Calculated properties

1. substitutional Al on the Si site near the interface of Si₃N₄ on the polar faces of Al₀.₂₅Ga₀.₇₅N, d = 1.7 Å into a-Si₃N₄ from the metal-polar (0001) Al₀.₂₅Ga₀.₇₅N interface (#1), 4 N nearest neighbours: hybrid DFT (HSE06) (remark: one site in one model; shallow levels aren't counted) most stable defect charge state with the Fermi energy at the valence-band maximum of Al₀.₂₅Ga₀.₇₅N 1 e, stable defect charge state at EF = EC of Al₀.₂₅Ga₀.₇₅N -1 e
2. H interstitial at SiO₂/polar Al₀.₂₅Ga₀.₇₅N interfaces, in Al₀.₂₅Ga₀.₇₅N, 2.6 Å from interface 2 on its N face (0001̄) facing SiO₂, relaxed with 1 N bond(s) at charge +1 and 3 Al bond(s) at charge -1: DFT (r2SCAN) (remark: one site in one model; shallow levels aren't counted; its depth differs with its charge) most stable defect charge state with the Fermi energy at the valence-band maximum of Al₀.₂₅Ga₀.₇₅N 1 e, stable defect charge state at EF = EC of Al₀.₂₅Ga₀.₇₅N -1 e